First-principles data

- monoclinic ordered FrRb1.5K0.5H3 [Cm]: PBEsol static permittivity 9.9
- cubic AcSCl [F-43m], (111) plane strained biaxially by +1%: r²SCAN+D4 static permittivity 11.9
- hexagonal yttrium fluoroselenide [P6_3mc]: PBEsol static permittivity 12.7
- monoclinic ordered MgS0.25Te0.75 [Cm], +2% (001) biaxial strain, out-of-plane dimension fixed: PBEsol static permittivity 8.3
- tetragonal ordered Ba0.5Sr0.5SnN2 [I-4], ε_[110] = +0.5%, uniaxial: r2SCAN static permittivity 16.1
- trigonal K3HCl2 [P-3m1], ε_[11-20] = -0.75%, uniaxial: r2SCAN static permittivity 5.6
- monoclinic ordered MgSb0.5As1.5 [C2]: PBEsol (remark: doubtful) static permittivity 18.5
- wurtzite gallium phosphide [P6_3mc], +1.5% (10-10) biaxial strain, out-of-plane dimension fixed: r²SCAN+D3(BJ)-ATM static permittivity 11.3 [measured: unstrained GaP (zincblende, F-43m): static permittivity = 11.1 (298 K)]